Calculated properties

CePbTlCl₆ [P3̄1c] by r2SCAN+U → energy offset ΔE to the next same-spin valence band 0.00 eV, energy distance to the opposite-spin VBM 1.21 eV
InAu₂PtSr [Imm2] by r2SCAN → free-carrier plasma energy without interband screening 5.17 eV, minimum unscreened plasma energy over polarizations 4.82 eV, lowest plasmon energy ħω_pl 10.55 eV, plasmonic figure of merit −ε′/ε″ at 633 nm 0.55, solar absorptance α_s (opaque) 37 %, daylight transmission at 10 nm thickness 35 %
AlMn₂Si [Pmmm] by r2SCAN → plasma frequency 3.66 eV, root-mean-square Fermi velocity 4.18 ×10⁵ m/s, ρ·λ 17.4 ×10⁻¹⁶ Ω m², smallest intraband plasma frequency 2.43 eV, ω_p,max 4.46 eV, ρλ product along the best axis 12.2 ×10⁻¹⁶ Ω m²
SnGa₃Pt₄Ba₂ [P4̄m2] by r2SCAN → formation energy -0.9 eV atom⁻¹
NbCoZn [P-62m] by r2SCAN → interband ε_2 at 0.5 eV 66, interband ε_2 at 0.75 eV 45, interband ε_2 at 1 eV 36, interband ε_2 at 1.25 eV 32, interband ε_2 at 1.5 eV 31, interband ε_2 at 2 eV 34
ZrAg₂Cs₂Te₄ [C222] by r2SCAN+rVV10 → E_above_hull 0.0 meV atom⁻¹, E_coh 3.59 eV atom⁻¹, mass density 5.52 g/cm³, formation enthalpy with spin-orbit coupling -0.931 eV atom⁻¹
PtOF2 [Pca21] by r2SCAN+rVV10 → electron m* (∥ a) 1.6 m_0, electron mass parallel to the c-axis 2.0 m_0, effective mass of electrons along the crystallographic b axis 3.8 m_0
CrCoLiO₄ [C2/c] by r2SCAN+U → E_above_hull 95 meV atom⁻¹, mass density 4.49 g/cm³
InPd₁₄Sb [P4/mmm] by r2SCAN → free-carrier plasma energy without interband screening 4.13 eV, minimum unscreened plasma energy over polarizations 4.06 eV, plasmonic figure of merit −ε′/ε″ at 633 nm 0.61, solar absorptance α_s (opaque) 32 %, daylight transmission at 10 nm thickness 25 %, width of the photon-energy range with hyperbolic dispersion 0.00 eV
Pt₁₆La₇ [I4̄2m] by r2SCAN → lanthanum 5d occupation number per atom 2.1, occupied La 5d band center relative to the Fermi level -3.37 eV, lanthanum 4f occupation number per atom 0.2, occupied La 4f band center relative to the Fermi level -2.68 eV, platinum 5d occupation number per atom 8.9, occupied Pt 5d band center relative to the Fermi level -3.47 eV
C₁₆H₁₆CuN₂O₅ [P1̄] by r2SCAN+rVV10 → formation energy -0.3 eV atom⁻¹
Ga₂RuSr₂ [C2/m] by r2SCAN → formation energy -0.3 eV atom⁻¹